Simulation summary

crystal	symmetry	theory	remark	formation energy [eV per atom]
tetragonal CaPtAl	P4/nmm, No. 129	AM05	doubtful: it includes the strain energy of another functional's geometry	-0.88